First-principles data

binary-encounter-Bethe (BEB) theory on G0W0 levels//ωB97X-D3(BJ) gives gaseous CF2Cl (name: chlorodifluoromethyl radical) (remark: not checked against measurements) a total electron-impact ionization cross section at 12 eV of 0.0759 Å², a total electron-impact ionization cross section at 15 eV of 0.442 Å², a total electron-impact ionization cross section at 20 eV of 1.54 Å², a total electron-impact ionization cross section at 30 eV of 3.73 Å², a total electron-impact ionization cross section at 50 eV of 5.98 Å² and a total electron-impact ionization cross section at 70 eV of 6.76 Å².

r²SCAN ΔSCF gives amorphous In-Ga oxide (In:Ga = 2:1) (defect-free, quenched sample 6) (remark: such values missed their lab check; a learned potential made the glass) a change in the mean binding-energy difference O 1s less In 3d (relative to crystalline In2O3) of -0.05 eV and a change in the mean binding-energy difference O 1s less Ga 2p (relative to crystalline β-Ga2O3) of -0.43 eV.

r²SCAN on HSE06 geometries predicts that C on N's site next to Mg on Al's site in wurtzite AlN in P63mc (charge +1, spin 1/2, about C1 symmetry, nucleus: Al with 4 N at 1.87 to 1.96 Å, 2.91 Å from the atom with the most spin) (remark: this charge is never the stable one) has a quadrupole coupling eQVzz/h of ²⁷Al of 8.17 MHz and a net spin on the atom (in its Voronoi cell) of 0.017 electrons.

rev-vdW-DF2//r²SCAN+rVV10 predicts that the reaction Ca* + 2 F* + 2 Ga(NMe2)3(g) → Ca vacancy + Ca(NMe2)2(g) + 2 GaF(NMe2)2(g) at a top Ca atom (originally bonded to 7 F) on CaF$_2$ (111) surface (1.52 nm² surface cell) (remark: r2SCAN+rVV10 missed its lab check on which materials etch) has an overall reaction energy per atom removed of 7.80 eV.

r2SCAN meta-GGA predicts that a Si atom occupying a Hf lattice site neighboring a Cu interstitial in monoclinic HfO$_2$ in #14 (charge 0, C1 symmetry, local vibrational mode: the 2nd highest of 2, mainly a stretch of O-Si) (remark: its lab check passed, but had no case like this) has a harmonic wavenumber of 914 cm-1, a harmonic wavenumber (³⁰Si in place of ²⁸Si at the defect's Si) of 908 cm-1 and a harmonic wavenumber (¹⁸O in place of ¹⁶O at an O 1.64 Å from the defect's Si) of 883 cm-1.

HSE06 hybrid DFT predicts that a N_3≡Si configuration, Si substituting for the dangling-bond Ga, near the interface of Si$_3$N$_4$ on the polar Al$_{0.25}$Ga$_{0.75}$N faces (in the Al$_{0.25}$Ga$_{0.75}$N layer, 0.6 Å from its metal-polar (0001) boundary with Si$_3$N$_4$ (interface 1)) (remark: one site in one model; this method missed its lab check) has an isotropic Si-29 hyperfine coupling of the atom with the most spin (charge state +1) of -690.9 MHz.

rev-vdW-DF2 predicts that an ordered monolayer of the phosphonic acid C6H6F9O3P (R-PO(OH)2 → RPO3H* + H*, R = 1H,1H,2H,2H-perfluorohexyl, H* on a surface anion) on ($\bar{1}$11) face of bare monoclinic ZrO$_2$ (surface density 3.38 molecules per nm², 3 in each cell) has a number of gauche bonds in the tails of 0 per cell, a mean number of bonds to the surface of 2 per molecule and a mean bond length from the molecule's O to the surface's Zr of 2.23 Å.

r2SCAN meta-GGA gives a B atom occupying a Zr lattice site in zircon (ZrSiO$_4$) a distance from the B atom to its nearest neighbour, O (charge -1) of 1.38 Å and a displacement of the B atom from the lattice site (charge -1) of 1.42 Å.

HSE06 hybrid DFT predicts that Al_Ga with added F near the a-HfO$_2$/a-InGaZnO$_4$ interface (distance from interface 1 into the amorphous InGaZnO$_4$: 1.0 Å) (remark: one site in one model; a metastable level; the glass itself may hold the carrier; the passivant doesn't stay bonded at the defect; includes a wider rearrangement of the stack; involves a charge at which the stack's own anions bond to each other; this method missed its lab check) has a transition level above valence band of amorphous InGaZnO4 (+1/0) of 2.41 eV.

HSE06 on r²SCAN geometries predicts that a Ga atom (neighbours O at 1.80, 1.84, 1.87 and 1.90 Å; nearest metal In at 3.04 Å; 4.0 Å from the defect) at an O vacancy with one H 2.3 Å away (charge 0; as H on metal; the missing O was bonded to 2 In and 1 Ga; the metals nearest to the vacant site are Ga at 1.6 Å, In at 1.9 Å, In at 3.3 Å, In at 3.4 Å and Ga at 3.6 Å) in amorphous In-Ga-Zn oxide (In:Ga:Zn = 2:3:1) (remark: not checked against measurements; a learned potential made the glass; this method's Ga and In couplings were 30 to 70% too small in two measured radicals; the isotropic part lacks core polarization; this form is never the stable one in HSE06) has an isotropic ⁶⁹Ga hyperfine coupling of 40.1 MHz, a principal ⁶⁹Ga hyperfine value (smallest in size) of 38.3 MHz, a principal ⁶⁹Ga hyperfine value (middle in size) of 38.5 MHz and a principal ⁶⁹Ga hyperfine value (largest in size) of 43.5 MHz.

PBE0-D3(BJ)//ωB97X-D3(BJ) gives the reactant complex of the gas-phase oxidative addition Ru(dmbd)(CO)2 + HBr → RuH(dmbd)Br(CO)2 (singlet; dmbd: 2,3-dimethylbutadiene) (remark: not checked against measurements) an enthalpy at 298 K relative to the separated reactants of -51.2 kJ/mol.

r2SCAN meta-GGA gives antipolar orthorhombic (Pbca) Hf$_{0.5}$Zr$_{0.5}$O$_2$ doped with 12.5 cat.% Ti (in-plane cell vectors of the polar phase's (111) plane scaled by +2% biaxial strain, own orientation of lowest energy, one special quasi-random Hf$_{14}$Zr$_{14}$Ti$_4$O$_{64}$ cell) (remark: not checked against measurements) an energy relative to the polar Pca21 film of 25.8 meV per formula unit.